* Ti3Nb3Ga2 (R32), spin-orbit: if heavy: anisotropic Eliashberg theory in r2SCAN anisotropic Eliashberg Tc (r2SCAN, with any spin-orbit correction) 20.9 K
* S2Sc3Se (P-3m1, #164), spin-orbit: if heavy: anisotropic Eliashberg theory in r2SCAN anisotropic Eliashberg Tc (r2SCAN, with any spin-orbit correction) 7.4 K
* BBe4C (P4/mmm, #123), spin-orbit: if heavy: anisotropic Eliashberg theory in r2SCAN anisotropic Eliashberg Tc (r2SCAN, with any spin-orbit correction) 1.6 K
* Ca2InRh3 (P6_3/mmc, #194), spin-orbit: if heavy: anisotropic Eliashberg theory in r2SCAN anisotropic Eliashberg Tc (r2SCAN, with any spin-orbit correction) 0.2 K
* AlN5Nb2Ti2 (I4/mmm, #139), spin-orbit: if heavy: anisotropic Eliashberg theory in r2SCAN anisotropic Eliashberg Tc (r2SCAN, with any spin-orbit correction) 17.0 K
* Nb2Ti (P-3m1, #164), spin-orbit: if heavy: anisotropic Eliashberg theory in r2SCAN anisotropic Eliashberg Tc (r2SCAN, with any spin-orbit correction) 17.5 K
* Al2BCY6 (Fm-3m, #225), spin-orbit: if heavy: anisotropic Eliashberg theory in r2SCAN anisotropic Eliashberg Tc (r2SCAN, with any spin-orbit correction) 2.2 K
* N3YZr2 (P-3m1, #164), spin-orbit: if heavy: anisotropic Eliashberg theory in r2SCAN anisotropic Eliashberg Tc (r2SCAN, with any spin-orbit correction) 6.5 K
* B2Mo (R-3m, #166), spin-orbit: if heavy: anisotropic Eliashberg theory in r2SCAN anisotropic Eliashberg Tc (r2SCAN, with any spin-orbit correction) 0.0 K
* Ca3InRh5 (P-3m1, #164), spin-orbit: if heavy: anisotropic Eliashberg theory in r2SCAN anisotropic Eliashberg Tc (r2SCAN, with any spin-orbit correction) 0.0 K
* O7Sc7Y (F-43m, #216), spin-orbit: if heavy: anisotropic Eliashberg theory in r2SCAN anisotropic Eliashberg Tc (r2SCAN, with any spin-orbit correction) 16.2 K
* Al3Mg (P4/mmm, #123), spin-orbit: if heavy: anisotropic Eliashberg theory in r2SCAN anisotropic Eliashberg Tc (r2SCAN, with any spin-orbit correction) 0.7 K